DFT results

LDA predicts that AgMg2Cl5 in Cmcm has a conduction-band effective mass of 0.37 m_0.
optPBE-vdW gives HfTe in P4/nmm a mean atomic volume of 25.8 Å3/atom.
PBEsol predicts that cubic lead titanate in Pm-3m (remark: doubtful) has a conduction-band effective mass of 0.65 m_0.
HSE06 predicts that VRb2F4 in I4/mmm (spins parallel) has a maximum site-projected spin moment of 2.705 μB.
vdW-DF-C09 gives CaLa2CoBi in Imma (+1% biaxial strain in the (001) plane) a DOS within ~0.2 eV of EF of 0.694 states/eV per atom.
r²SCAN+D4 predicts that C2Cl3N in Cmc21 (at 3 GPa) has a hole effective mass (harmonic mean over directions) of 1.820 m_0.
HSE03 predicts that InPt3 in I4/mmm (+0.8% uniaxial strain along [110]) has a calculated band-gap energy of 0.00 eV. Experiment gives unstrained InPt3 (Cu3Au type, Pm-3m) a band gap of 0 eV (a metal, no gap).
N12 predicts that NiRb3H6 in Fm-3m has a lowest zone-center optical phonon frequency (negative if imaginary) of 77.42 cm^-1.